Simulation summary

According to AM05, Cu₄Zn₃ (space group Immm, No. 71) (remark: doubtful: it includes the strain energy of another functional's geometry) has an energy of formation of -0.09 eV per atom.
At the optPBE-vdW level, Ag₈In₃Sn (space group R3m, No. 160) shows an energy of formation of 0.04 eV per atom.
According to r2SCAN meta-GGA, Cu₄CoAl₅ (space group P4/mmm, No. 123) has an energy of formation of -0.29 eV per atom.
At the DFT (PBEsol) level, HfSnO4 (space group I-4m2) shows an energy of formation of -2.62 eV per atom.
At the SevenNet-0 (machine-learned potential) level, Mn₂IrZn₂PtAl₂ (space group P-4m2, No. 115) (remark: doubtful: it relaxed to a cell whose proportions differ from the given one's by over 8%) shows an energy of formation of -0.42 eV per atom.
According to r2SCAN meta-GGA, Sr₃Ga₂O₆ (space group R-3c, No. 167) has an energy of formation of -2.56 eV per atom.
According to r2SCAN meta-GGA, Fe₄Co₃MnB₄ (space group Amm2, No. 38) has an energy of formation of -0.25 eV per atom.
At the MACE-MPA-0+D3(BJ) (machine-learned potential) level, La₂Sn₂O₅Se₂ (space group I4/mmm, No. 139) shows an energy of formation of -2.18 eV per atom.
According to WC, Hg₂PbSiAs₄ (space group I-42m, No. 121) (remark: doubtful: it includes the strain energy of another functional's geometry) has an energy of formation of 0.06 eV per atom.
According to r2SCAN meta-GGA, Ti₂Co₄InAl (space group P4/mmm, No. 123) (remark: doubtful) has an energy of formation of -0.35 eV per atom.
According to r2SCAN meta-GGA, Cr₃PtN (space group P-4m2, No. 115) has an energy of formation of -0.52 eV per atom.
According to DFT-LDA, Ti3Au (space group P4/mmm) (remark: doubtful: it includes the strain energy of another functional's geometry) has an energy of formation of -0.24 eV per atom.
According to SevenNet-0 (machine-learned potential), Ti₄Ru (space group R-3m, No. 166) has an energy of formation of -0.35 eV per atom.
According to PET-OMat-S (machine-learned potential), URhP2 (space group P4/nmm) has an energy of formation of -0.83 eV per atom.
According to PET-MAD-S 1.6 (machine-learned potential), ThBi (space group Pm-3m) has an energy of formation of -0.72 eV per atom.
According to PET-MAD-S 1.6 (machine-learned potential), MgAgZn₂Te₄ (space group Ama2, No. 40) has an energy of formation of -0.53 eV per atom.
At the DFT-LDA level, PbCd5S6 (space group P3m1) (remark: doubtful: it includes the strain energy of another functional's geometry) shows an energy of formation of -0.61 eV per atom.
According to rev-vdW-DF2, NbW₂S₆ (space group Cm, No. 8) has an energy of formation of -1.05 eV per atom.
According to DFT-LDA, PbSn2ZnTe4 (space group Pmm2) (remark: doubtful: it includes the strain energy of another functional's geometry) has an energy of formation of -0.19 eV per atom.
At the WC level, Ga2PSb (space group P3m1) (remark: doubtful: it includes the strain energy of another functional's geometry) shows an energy of formation of -0.18 eV per atom.
According to AM05, Cs₂HgSe₂ (space group C2/m, No. 12) (remark: doubtful: it includes the strain energy of another functional's geometry) has an energy of formation of -0.99 eV per atom.
According to PET-OMat-S (machine-learned potential), W2MoS5Te (space group P3m1) (remark: doubtful: it includes the strain energy of another functional's geometry) has an energy of formation of -0.67 eV per atom.
At the DFT (PBEsol) level, Ir₃TiAl₄ (space group P2/m, No. 10) (remark: doubtful: it relaxed to a cell whose proportions differ from the given one's by over 8%) shows an energy of formation of -0.74 eV per atom.
At the DFT (PBEsol) level, cubic CaRuO3 (space group Pm-3m) (remark: doubtful) shows an energy of formation of -1.75 eV per atom.